{"compound": "SrLu2O4", "space_group": "No. 63", "system": "neutral interstitial Kr atom (Kr_{i}), 28-atom cell, from the pure elements", "method": "r2SCAN+SOC", "E_form [eV]": 7.47}
{"compound": "Zr2S3", "space_group": "No. 163", "system": "neutral native S interstitial (S_{i}), 40-atom cell, S-rich", "method": "PBEsol", "E_form [eV]": 1.44}
{"compound": "Hf4RhAu", "space_group": "No. 123", "system": "neutral Hf vacancy (V_{Hf}) (12-fold site), 24-atom cell, from the pure elements", "method": "mBEEF", "remark": "doubtful: it includes the strain energy of another functional's geometry", "E_form [eV]": 3.61}
{"compound": "Ti4Fe3Pd", "space_group": "P4/mmm", "system": "neutral Fe vacancy (site 3 of 3), 32-atom cell, from the pure elements", "method": "r2SCAN", "remark": "doubtful", "E_form [eV]": 1.35}
{"compound": "Y5SbBi4", "space_group": "Immm", "system": "neutral H interstitial, 30-atom cell, from the pure elements", "method": "LDA", "remark": "doubtful: it includes the strain energy of another functional's geometry", "E_form [eV]": 0.62}
{"compound": "Zr4Bi3", "space_group": "I-43d", "system": "neutral Zr interstitial, 28-atom cell, Zr-rich", "method": "rMS-RPBEl", "remark": "doubtful: it includes the strain energy of another functional's geometry", "E_form [eV]": 2.53}
{"compound": "YF3", "space_group": "P-3c1", "system": "neutral F vacancy (next to 6 F and 3 Y), 24-atom cell, F-rich", "method": "rSCAN", "remark": "doubtful: it includes the strain energy of another functional's geometry", "E_form [eV]": 6.67}
{"compound": "Ga6PAs3Sb2", "space_group": "No. 21", "system": "neutral Sb vacancy (V_{Sb}), 24-atom cell, from the pure elements", "method": "r2SCAN", "E_form [eV]": 3.04}